Simulation summary

At the rev-vdW-DF2 level, AlH adsorbed on Ru(0001) shows a shortest Al-Ru distance (adsorbate Al, surface Ru) of 2.48 Å, a shortest H-Ru distance (adsorbate H, surface Ru) of 1.70 Å and an aluminum–hydrogen bond length in the adsorbate of 1.93 Å.
At the rev-vdW-DF2 level, the Al(CH3CH(CH2)CH3)F fragment adsorbed on the aluminum-terminated (100) surface of RuAl shows a shortest Al-Ru distance (adsorbate Al, surface Ru) of 2.43 Å, a shortest Al(adsorbate)–Al(surface) bond length of 2.67 Å, a shortest F-Al distance (adsorbate F, surface Al) of 1.91 Å, an aluminum–carbon bond length in the adsorbate of 1.98 Å, a maximum C-C bond length within the adsorbate of 1.54 Å and an aluminum–fluorine bond length in the adsorbate of 1.84 Å.